MACE-MPA-0 (machine-learned potential) run on Ge3Pt4SnY4 (space group #215) (remark: doubtful: the cell and its end members may not have kept one structure) finished: energy of mixing from YPtSn and YPtGe in the F-43m structure = 10.17 meV/atom